DFT results

Compound	Case	Method	Remark	Reacting Ru-O distance at the transition state [Å]	Reacting Ru-C distance at the transition state [Å]
a-Si3N4 slab terminated by NH2 (4.3 nm⁻²) and NH (4.3 nm⁻²)	reaction [C6H12BO2]* + Ru(tmm)(CO)3 → [C6H12BO2]Ru(tmm)(CO)2* + CO (Ru(tmm)(CO)3 = tricarbonyl(trimethylenemethane)ruthenium) at a full inhibitor layer of pinacolborane (bound by HBpin + H* → BC6H12O2* + H2; 1.7 per nm²), less one molecule per cell,, 1.16 nm² cell	r²SCAN+rVV10	one patch of a glass that a learned potential made; the slab has a lower form	2.78	2.82
bare Cu(111) slab	reaction [C2H3O2]* + Ru(chd)(CO)3 → [C2H3O2]Ru(chd)(CO)2* + CO (Ru(chd)(CO)3 = tricarbonyl(1,3-cyclohexadiene)ruthenium) at a full inhibitor layer of acetic acid (bound by AcOH → C2H3O2* + ½ H2; 6.7 per nm²), 1.48 nm² cell	r²SCAN+rVV10	an unconfirmed saddle	2.82	2.90